DFT results

## BiB3S6 (space group Cc)
a learned potential, harmonic, on a structure that the potential relaxed and DFT didn't results
lowest optical phonon at Γ (negative if imaginary) by a learned potential: 25 cm⁻¹
highest phonon at Γ without the LO shift by a learned potential: 985 cm⁻¹
lowest phonon among the waves that double the cell (negative if imaginary) by a learned potential: 14 cm⁻¹
most imaginary phonon (negative, or 0 if there is none) by a learned potential: 0 cm⁻¹
top of the phonon spectrum by a learned potential: 995 cm⁻¹
mean phonon frequency by a learned potential: 365 cm⁻¹

## Tl3OCl (space group Pm-3m)
DFT-HSE06 results
calculated band gap: 0.0 eV

## CdCN2 (space group R-3m)
a calculation of effective masses (r2SCAN on HSE06's structure, without spin-orbit coupling) results
hole mass in the lightest direction: 0.54 mₑ
hole mass in the heaviest direction: 1.18 mₑ
holes' distance to the next band at their edge: 2.63 eV
least vertical distance from the electrons' band to the next, near its edge, in r2SCAN: 3.71 eV
holes' least distance to the next band, among the states near their edge: 0.00 eV

## ZrVP (space group I4/mmm)
DFT-r2SCAN results
remark: the magnetic order is undecided
largest atomic moment: 0.61 μB
magnetisation: 0.00 T
size of the spin polarisation at Fermi level: 0.0 %
lead of parallel spins over the best other order: -2 meV per magnetic atom

## Sr4Bi2O (space group I4mm)
r2SCAN+rVV10 results
energy of formation: -1.7 eV per atom

## Ca4HF8 (space group R-3m)
r2SCAN, harmonic results
lowest optical phonon at Γ (negative if imaginary) by r2SCAN: 108 cm⁻¹
highest phonon at Γ without the LO shift by r2SCAN: 4595 cm⁻¹
lowest phonon among the waves that double the cell (negative if imaginary) by r2SCAN: 76 cm⁻¹
most imaginary phonon (negative, or 0 if there is none) by r2SCAN: 0 cm⁻¹
top of the phonon spectrum by r2SCAN: 4595 cm⁻¹
mean phonon frequency by r2SCAN: 329 cm⁻¹

## KBa4B3P6 (space group Im-3m), gap: G0W0
the Bethe-Salpeter equation (on r2SCAN's bands, from G0W0's gap) results
calculated photon energy of the first bright exciton (counted from G0W0's gap): 2.55 eV

## Ag3SI (silver sulfide iodide) (space group R3)
DFT-r2SCAN results
density: 6.79 g/cm³
energy above competing phases: 31 meV/atom
cohesive energy: 2.73 eV/atom
lab value: Ag3SI (β, Pm-3m): density 6.86 g/cm³ (single crystal, measured density)